Calculated properties

* CaLaLuZn (space group I4/mmm): DFT-PBEsol cell volume per atom 29 Å3/atom
* K2SnSe3 (space group P-1), -1.5% biaxial strain in the (001) plane: DFT-PBEsol minimum optical phonon frequency ω_min at the Γ point (imaginary modes negative) 35.28 1/cm, direction-averaged optical dielectric constant 4.935, isotropically averaged refractive index n(λ → ∞) 2.221
* Sc2O2Se (space group P-3m1), -3% uniaxial strain along [0001], other dimensions held: DFT-r2SCAN strain energy 10.73 meV per atom, uniaxial normal stress (compression negative) -7.881 GPa
* ZrV3 (space group Fm-3m): DFT-r2SCAN N(E) within ~0.2 eV of E_F 1.611 states/eV per atom, Fermi-surface average of v_F 3.458 10⁵ m/s, direction-averaged Drude plasma frequency 6.005 eV, ρ_0λ averaged over transport directions 5.404 10⁻¹⁶ Ω m²
* Rb2Na4Ag2S3O (space group Pm): DFT-r2SCAN cell volume per atom 26 Å3/atom
* RbY2TlS4 (space group P-6m2), on the lattice of RbY2TlSe4: DFT-r2SCAN theoretical E_g (direct) 3.033 eV
* omega-Fe (space group P6/mmm): DFT-r2SCAN minimum optical phonon frequency ω_min at the Γ point (imaginary modes negative) -128.2 1/cm
* NbRuNiAl (space group P4mm): DFT-r2SCAN N(E) within ~0.2 eV of E_F 0.829 states/eV per atom, Fermi-surface average of v_F 3.404 10⁵ m/s
* MgLa2FeSe6 (space group R-3): DFT-PBEsol N(E) within ~0.2 eV of E_F 0.683 states/eV per atom, spin polarization near the Fermi level -64.19 %, Hill shear modulus 10.41 GPa, Hill-averaged Young's modulus 29.59 GPa, C11 106.9 GPa, C12 66.01 GPa
* ordered Mg0.75Hg0.25Te (space group P-43m), at 4 GPa: PBEsol+D3 theoretical energy gap 1.6 eV
* ordered Sn0.1Ge0.3Si0.6 (space group R3m), +1.2% biaxial strain in the (0001) plane: DFT-r2SCAN minimum optical phonon frequency ω_min at the Γ point (imaginary modes negative) 51.65 1/cm
* CoAgInSe3 (space group Cm): DFT-HSE06 (remark: not the ground state) theoretical energy gap 1.0 eV
* GaAlBAs3 (space group C222_1): PET-MAD-S 1.6 (machine-learned potential) minimum optical phonon frequency ω_min at the Γ point (imaginary modes negative) 98.81 1/cm, direction-averaged lattice contribution to the thermal conductivity at room temperature 41.84 W/(m K), Tr(κ_L)/3 at room temperature with zero isotopic mass variance 42.74 W/(m K)
* RhSbSe (space group P213): GAM cell volume per atom 21 Å3/atom
* Ca5NbO6 (space group C2/m): DFT-PBEsol (remark: without LO-TO splitting) top zone-centre optical mode 434 1/cm
* KSeO2H (space group P2_1/m): DFT (LDA) cell volume per atom 15 Å3/atom